Computed values

- the reaction NH3* → NH2* + H* on Ru(10-15) precovered with 5.9 C2H5 per nm², 1.35 nm² cell: RPBE//rev-vdW-DF2 (remark: the layer has a lower arrangement that the search missed; the layer rearranges into a higher form than its reference, and a lower one may exist; the search may have missed a lower arrangement of the layer; any barrier to entering the layer is left out) E_TS − E(gas-phase reactant) 1.19 eV
- decomposition of surface-bound N2H4 to surface-bound NH2NH and H on Rh(111) with 3.0 coadsorbed CH2CHCH2 per nm², surface cell area 1.01 nm²: r²SCAN+rVV10//rev-vdW-DF2 (remark: the same calculation in rev-vdW-DF2 missed its lab check on clean surfaces' barriers; any barrier to entering the layer is left out; the slab's lower magnetic state isn't used) E_TS − E(gas-phase reactant) -0.55 eV
- the reaction H2* → 2 H* on Mo(321) precovered with 5.4 SiCl per nm², 1.11 nm² cell: rev-vdW-DF2 (remark: this method missed its lab check on clean surfaces' barriers; the layer is metastable) E_TS − E(gas-phase reactant) -0.24 eV, ΔΔE_TS (covered − clean, each vs. gas phase) 0.17 eV
- the reaction Ir(acac)3* → Ir(CH3C(O)CC(CH3)O)(acac)2* + H* on Ir(111) precovered with 1.9 acac per nm², 1.61 nm² cell, acac: acetylacetonate: r²SCAN+rVV10//rev-vdW-DF2 (remark: the same calculation in rev-vdW-DF2 missed its lab check on clean surfaces' barriers; the barrier may be too high, as the path starts above the reactants' lowest state; any barrier to entering the layer is left out) E_TS − E(gas-phase reactant) -0.95 eV